First-principles data

Formula, Symmetry, Method, Result
Ba4GeBr3, "P2/c, monoclinic", r²SCAN+rVV10, plasma frequency ω_p 2.52 eV; square root of the mean-square Fermi velocity 5.14 ×10⁵ m/s; resistivity–mean free path product (ρλ) 40.7 ×10⁻¹⁶ Ω m²; minimum plasma frequency 2.33 eV; largest principal plasma frequency 2.72 eV; electrical resistivity times electron mean free path (ρ·λ) for transport along the best axis 35.1 ×10⁻¹⁶ Ω m²
TlPuTeO6, "C2/m, monoclinic", r2SCAN meta-GGA, hole effective mass at 22° from the c* axis 1.6 m_e; hole effective mass along b 5.5 m_e
CuZnGaSe3, "Cm, monoclinic", r2SCAN meta-GGA, avg. Bader charge (Cu) 0.42 e; avg. Bader charge (Zn) 0.82 e; avg. Bader charge (Ga) 1.07 e; avg. Bader charge (Se) -0.77 e
CoAl2Se4, R-3m, r²SCAN+rVV10, single-crystal elastic constant C11 102 GPa; single-crystal elastic constant C12 35.6 GPa; single-crystal elastic constant C13 12.7 GPa; single-crystal elastic constant C33 49.5 GPa; single-crystal elastic constant C44 10.9 GPa; single-crystal elastic constant C14 -1.8 GPa
MgZr3N4, "I4/mmm, tetragonal", r2SCAN meta-GGA, Zr 4d PDOS at E_F (states/eV/Zr atom) 0.45; N 2p PDOS at E_F (states/eV/N atom) 0.091
KAl(SeO4)2, "P-3, trigonal", r2SCAN meta-GGA, E_above_hull 0.0 meV/atom; cohesive energy 4.18 eV/atom; crystallographic density D_x 3.44 g cm⁻³
Nb4C3As, "P63/mmc, hexagonal", r2SCAN meta-GGA, resistivity–mean free path product along the worst axis 23.8 ×10⁻¹⁶ Ω m²
SnVO2, "C2/m, monoclinic", HSE06 hybrid DFT, max abs(m) in V atomic spheres 1.55 μ_B